compound; method; density of states within about 0.4 eV of the Fermi level [states/eV per atom]
trigonal barium disilicide; AM05; 0.333